First-principles data

Q: What does PBEsol on HSE06 geometries give for the model's 2 Ge atoms bonded to four Si in the Si0.75Ge0.25 in a stack of SiO2 on strained Si0.75Ge0.25(001) lattice-matched in plane to Si (remark: atoms' shifts narrowly missed their lab check; one small model of the interface; the alloy is an ordered stand-in)?
A: The mean initial-state Ge 2p binding-energy shift (relative to the mean line inside the Si0.75Ge0.25) is -0.12 eV, the lowest initial-state Ge 2p binding-energy shift (relative to the mean line inside the Si0.75Ge0.25) is -0.15 eV and the highest initial-state Ge 2p binding-energy shift (relative to the mean line inside the Si0.75Ge0.25) is -0.09 eV.